Within HSE06 on r2SCAN geometries, a Zn atom (bonded to 3 O; to 4 O without the defect; 1.96 Å from the defect) at an O vacancy (charge 0; the missing O was bonded to 2 In, 1 Ga and 1 Zn; nearest metals In at 1.9 Å, Zn at 2.0 Å, Ga at 2.0 Å, In at 2.1 Å and Zn at 3.3 Å) in amorphous-phase InGaZnO4 (remark: such values missed their lab check; a learned potential made the glass) is found to have a quadrupole coupling C_Q of ⁶⁷Zn of 29.6 MHz.
A Zn atom (bonded to 4 O; 3.85 Å from the defect) at an O vacancy holding one H (charge -1; as H on metal; the missing O was bonded to 4 Zn; nearest metals Zn at 1.6 Å, Zn at 1.8 Å, Zn at 1.9 Å, Zn at 2.1 Å and Zn at 2.9 Å) in amorphous Ga-Zn oxide (Ga:Zn = 1:2) was studied in r²SCAN (remark: such values missed their lab check; a learned potential made the glass; it may ionize in a larger cell; metals trap two of the electrons, and in HSE06 such forms are almost never as stable as charge +1), where its quadrupole coupling C_Q of ⁶⁷Zn equals 30.9 MHz and its field-gradient asymmetry η equals 0.70.
Within LAK on r2SCAN geometries, a Zn atom (bonded to 4 O at 1.95 to 2.05 Å) in In-Ga-Zn oxide (amorphous, 1:3:6 metal atomic ratio) (quenched, defect-free, sample ID 2) (remark: such values missed their lab check; a learned potential made the glass; the sign means little, as η is near 1) is found to have a quadrupole coupling C_Q of ⁶⁷Zn of -7.0 MHz.
A Zn atom (bonded to 4 O at 1.92 to 2.05 Å) in In-Ga-Zn oxide (amorphous, 1:1:4 metal atomic ratio) (quenched, defect-free, sample ID 3) was studied in r²SCAN (remark: such values missed their lab check; a learned potential made the glass), where its quadrupole coupling C_Q of ⁶⁷Zn equals 15.7 MHz and its field-gradient asymmetry η equals 0.80.
A Zn atom (bonded to 5 O at 1.96 to 2.20 Å) in non-crystalline In-Zn oxide of metal composition In:Zn = 1:5 (quenched, defect-free, sample ID 2) was studied in HSE06 on r2SCAN geometries (remark: such values missed their lab check; a learned potential made the glass), where its quadrupole coupling C_Q of ⁶⁷Zn equals 18.0 MHz.
Within r²SCAN, a Zn atom (bonded to 4 O; 3.62 Å from the defect) at an O vacancy (charge 0; the missing O was bonded to 4 Zn; nearest metals Zn at 1.5 Å, Zn at 1.9 Å, Zn at 2.2 Å, Zn at 2.3 Å and Zn at 3.3 Å) in non-crystalline In-Zn oxide of metal composition In:Zn = 1:3 (remark: such values missed their lab check; a learned potential made the glass; includes a lasting rearrangement of the glass) is found to have a quadrupole coupling C_Q of ⁶⁷Zn of -17.7 MHz and a field-gradient asymmetry η of 0.89.
A Zn atom (bonded to 4 O; 2.14 Å from the defect) at an O vacancy (charge 0; the missing O was bonded to 1 In, 1 Ga and 2 Zn; nearest metals Ga at 1.5 Å, In at 2.0 Å, Zn at 2.1 Å, Zn at 2.8 Å and Zn at 2.9 Å) in amorphous In-Ga-Zn oxide (In:Ga:Zn = 5:1:6) was studied in LAK on r2SCAN geometries (remark: such values missed their lab check; a learned potential made the glass; the sign means little, as η is near 1), where its quadrupole coupling C_Q of ⁶⁷Zn equals -20.3 MHz.
Within HSE06 on r2SCAN geometries, a Zn atom (bonded to 4 O; 2.74 Å from the defect) at interstitial H (charge +1; as a hydroxyl; nearest metals Zn at 2.3 Å, Zn at 2.3 Å, Zn at 2.7 Å, Zn at 2.7 Å and Ga at 2.8 Å) in In-Ga-Zn oxide (amorphous, 2:1:3 metal atomic ratio) (remark: such values missed their lab check; a learned potential made the glass) is found to have a quadrupole coupling C_Q of ⁶⁷Zn of -17.4 MHz.
A Zn atom (bonded to 4 O at 1.93 to 2.04 Å) in amorphous In-Zn oxide (In:Zn = 5:1) (defect-free, quenched sample 1) was studied in r2SCAN with semicore states (remark: such values missed their lab check; a learned potential made the glass; the sign means little, as η is near 1), where its quadrupole coupling C_Q of ⁶⁷Zn equals 24.4 MHz.
A Zn atom (bonded to 4 O; 2.66 Å from the defect) at interstitial H (charge +1; as a hydroxyl; nearest metals Zn at 2.5 Å, Zn at 2.6 Å, Zn at 2.6 Å, Zn at 2.7 Å and Zn at 2.7 Å) in non-crystalline In-Zn oxide of metal composition In:Zn = 1:1 was studied in r²SCAN (remark: such values missed their lab check; a learned potential made the glass; the structure isn't a minimum in HSE06; includes a lasting rearrangement of the glass), where its quadrupole coupling C_Q of ⁶⁷Zn equals 31.1 MHz and its field-gradient asymmetry η equals 0.47.
Within LAK on r2SCAN geometries, a Zn atom (bonded to 5 O; 3.76 Å from the defect) at an O vacancy (charge 0; the missing O was bonded to 1 In and 2 Ga; nearest metals Ga at 1.6 Å, Ga at 1.7 Å, In at 2.0 Å, Ga at 3.0 Å and Ga at 3.3 Å) in In-Ga-Zn oxide (amorphous, 1:4:1 metal atomic ratio) (remark: such values missed their lab check; a learned potential made the glass; the sign means little, as η is near 1) is found to have a quadrupole coupling C_Q of ⁶⁷Zn of -27.0 MHz.
A Zn atom (bonded to 4 O at 1.88 to 2.11 Å) in In-Ga-Zn oxide (amorphous, 3:1:1 metal atomic ratio) (quenched, defect-free, sample ID 2) was studied in HSE06 on r2SCAN geometries (remark: such values missed their lab check; a learned potential made the glass), where its quadrupole coupling C_Q of ⁶⁷Zn equals 25.8 MHz.